DFT results

formula; symmetry; system; theory; remark; surface energy [J/m²]; measured
FeNiB (iron nickel boride); Fmmm, #69; (110)-oriented surface, 3.6 Å film; DFT (r2SCAN); doubtful: it includes the strain energy of another functional's geometry; 2.40; -
bcc Fe; Im-3m; (001) surface, 12.9 Å film; PET-OMat-S (machine-learned potential); -; 2.67; Fe (Im-3m): mean surface energy = 1.95 J/m² (in ultra high vacuum or helium)
(11-20) Ga2AsSb surface; P3m1, #156; 4.2 Å film; SevenNet-l3i5 (machine-learned potential); -; 0.37; -
alpha-sodium trioxovanadate(V); -; (001)-oriented surface, 11.1 Å film; DFT-PBE; doubtful: it includes the strain energy of another functional's geometry; 0.47; -
GaAlN2 (gallium aluminum nitride); P3m1, #156; (11-20)-oriented surface, 9.5 Å film; DFT-PBE; -; 1.90; -
(001) fcc aluminum surface; -; 10.0 Å film; DFT-PBE; -; 0.95; Al (Fm-3m): mean surface energy = 1.1 J/m² (300 K, approximate)
NaSn2 intermetallic; Fmmm, #69; (100)-oriented surface, 4.7 Å film; DFT-PBE; doubtful: it includes the strain energy of another functional's geometry; 0.22; -
MgBe2As2 (magnesium beryllium arsenide); P-3m1, #164; (11-20)-oriented surface, 11.3 Å film; DFT-PBEsol; -; 0.81; -